Calculated properties

[vdW-DF2] Mg3ZnSn2Si2N8 (space group C2) (remark: doubtful: it includes the strain energy of another functional's geometry): energy of mixing from Mg2SnSiN4 and Zn2SnSiN4 in the I-4 structure = -2.802 meV/atom